Computed values

| formula | space group | system | method | work function [eV] |
|---|---|---|---|---|
| RhAsP | P21/c | (001) surface, 8.2 Å film | HSE06 | 5.01 |